Formula; Symmetry; Theory; Formation energy [eV per atom]
Mn3Co4Pd; Amm2, orthorhombic; DFT (r2SCAN); -0.15
CoNi; P-3m1, trigonal; DFT (r2SCAN); 0.01